Calculated properties

Crystal	Case	Method	Remark	Result
amorphous InGaZnO4 (cooled at 270 K/ps)	Zn atom (neighbours O at 1.91 and 1.96 Å; H at 1.55 Å; nearest metal Zn at 3.03 Å; 1.55 Å from the defect) at interstitial H (charge -1; as H on metal; nearest metals Zn at 1.6 Å, Ga at 2.4 Å, Ga at 2.6 Å, Zn at 3.3 Å and Zn at 3.4 Å)	LAK ΔSCF on r2SCAN geometries	not checked against measurements; a learned potential made the glass; usually not the lowest form at this charge; includes a lasting rearrangement of the glass; without the cell's charged background, about 0.2 eV higher per unit of positive charge	core-level Zn 2p binding-energy shift (relative to its element's mean in the defect-free film) 0.37 eV
amorphous In-Ga-Zn oxide (In:Ga:Zn = 1:1:4)	metal with a share of the trapped electrons at interstitial H (charge -1; with two electrons trapped on metals)	LAK ΔSCF on r2SCAN geometries	not checked against measurements; a learned potential made the glass; without the cell's charged background, about 0.2 eV higher per unit of positive charge; most sites may ionize in a larger cell; some sites include a lasting rearrangement of the glass; most sites are probably less stable than at charge +1	core-level Zn 2p binding-energy shift (relative to its element's mean in the defect-free film, mean over 9 sites where that is Zn) -0.18 eV; core-level Zn 2p binding-energy shift (relative to its element's mean in the defect-free film, lowest of 9 sites where that is Zn) -0.72 eV; core-level Zn 2p binding-energy shift (relative to its element's mean in the defect-free film, highest of 9 sites where that is Zn) 0.24 eV
amorphous In-Zn oxide (In:Zn = 1:3)	Zn atom (neighbours O at 1.93, 1.96, 2.16 and 2.30 Å; H at 1.63 Å; nearest metal Zn at 2.55 Å; 1.63 Å from the defect) at interstitial H (charge -1; as H on metal; nearest metals Zn at 1.6 Å, Zn at 1.8 Å, Zn at 1.8 Å, Zn at 2.5 Å and Zn at 3.3 Å)	LAK ΔSCF on r2SCAN geometries	not checked against measurements; a learned potential made the glass; usually not the lowest form at this charge; without the cell's charged background, about 0.2 eV higher per unit of positive charge	core-level Zn 2p binding-energy shift (relative to its element's mean in the defect-free film) -0.03 eV
amorphous indium zinc oxide with an atomic In:Zn ratio of 1:5	Zn atom (neighbours O at 1.92, 2.00 and 2.06 Å; H at 1.63 Å; nearest metal Zn at 2.58 Å; 1.63 Å from the defect) at an O vacancy holding one H (charge +1; as H on metal; the missing O was bonded to 4 Zn; nearest metals Zn at 1.9 Å, Zn at 2.0 Å, Zn at 2.0 Å, Zn at 2.8 Å and Zn at 3.1 Å)	HSE06 ΔSCF on r2SCAN geometries	not checked against measurements; a learned potential made the glass; without the cell's charged background, about 0.2 eV higher per unit of positive charge	core-level Zn 2p binding-energy shift (relative to its element's mean in the defect-free film) 0.53 eV